Sc3Ga2N5 (scandium gallium nitride) (space group C2/m, No. 12) by DFT-PBE => calculated bandgap 1.2 eV
ScGeSbTe4 (space group R3m, No. 160), ultrathin sheet, 2L by rSCAN => calculated lowest direct band-gap energy E_dir 0.207 eV
BiSbSeSTe (space group Cm, No. 8) by PET-MAD-S 1.6+D3(BJ) (machine-learned potential) => volume 29 Å³/atom
InGaO3 (indium gallium oxide) (space group R32, No. 155), neutral In vacancy defect, supercell size: 40 atoms, reference: pure elements by rVV10 (remark: doubtful: it includes the strain energy of another functional's geometry) => defect formation enthalpy ΔHf 7.5 eV
HfSSe (space group P21/m), sheet, 2 layers by DFT (LDA) => valence band maximum below the vacuum level 5.9 eV
intermetallic Y3ScPt4Bi4 (space group P-43m, No. 215) by DFT (LDA) => volume 23 Å³/atom
Ga3AlP2As2 (space group Cm, No. 8), (0 1 0)-oriented surface, thickness t = 9.8 Å by DFT-r2SCAN => valence band maximum below the vacuum level 5.4 eV
W2ReO9 (space group Cmmm), neutral O vacancy (site 2 of 4), 24-atom cell by DFT-PBEsol => density of electronic states g(E) within roughly 0.4 eV on either side of the Fermi level 0.318 states/eV per atom
Ru3Rh (space group Cmcm), (001) surface, 6.5 Å film by DFT-PBEsol (remark: doubtful: it includes the strain energy of another functional's geometry) => surface formation energy 2.9 J m⁻²
alpha-Bi2O3 by HSE06@PBE => calculated lowest direct band-gap energy E_dir 3.433 eV; vs experiment: Bi2O3 (β, tetragonal, P-421c): band gap = 2.58 eV
MoSSe (space group Pnma, No. 62), ultrathin sheet, 3L by DFT (LDA) => calculated lowest direct band-gap energy E_dir 1.443 eV
intermetallic MoFeAl (space group I4mm, No. 107), (1 0 0)-oriented surface, thickness t = 5.7 Å by DFT-PBEsol (remark: doubtful) => average nearest-neighbor distance ⟨dNN⟩ 2.415 Å, extent of the slab's atomic coordinates along the surface normal 4.384 Å, minimum distance between any two atoms 2.336 Å